Simulation summary

Calculations on tetragonal PdCoSi$_{4}$ [P4/mmm] with SevenNet-l3i5 (machine-learned potential) (remark: doubtful: it relaxed to a cell whose proportions differ from the given one's by over 8%) yield a C44 of 30.50 GPa.

With PET-OMat-S (machine-learned potential), we obtain for rhombohedral Ga$_{6}$AlAs$_{3}$Sb$_{4}$ [R3m] a C44 of 27.23 GPa, a Voigt-Reuss-Hill Poisson ratio ν$_{VRH}$ of 0.247, a hardness (Vickers, empirical estimate) of 4.565 GPa, an aggregate compressional wave velocity V$_{P}$ of 4.236 km s⁻¹, a transverse elastic wave velocity in the polycrystal of 2.457 km s⁻¹ and a Debye characteristic temperature from elastic data of 269.2 K.

With PET-MAD-S 1.6 (machine-learned potential), we obtain for Al4NP3 [R3m] a C44 of 50.53 GPa.

With PET-OMat-S (machine-learned potential), we obtain for trigonal Cd$_{3}$Be$_{3}$S$_{5}$Te [P3m1] a C44 of 14.66 GPa, a Voigt-Reuss-Hill Poisson ratio ν$_{VRH}$ of 0.358, an aggregate compressional wave velocity V$_{P}$ of 4.370 km s⁻¹, a transverse elastic wave velocity in the polycrystal of 2.052 km s⁻¹ and a Debye characteristic temperature from elastic data of 248.2 K.